Computed values

1. CuAgO$_3$ [P2, no. 3], 2 + 2 superlattice: HSE06 (remark: doubtful: differences from other cells or methods may come from unequal k-meshes, smearings or other settings) calculated bandgap 1.40 eV
2. Hf$_4$ZnSn [P4/nmm, no. 129], 2 + 2 superlattice: HSE06 calculated bandgap 0.00 eV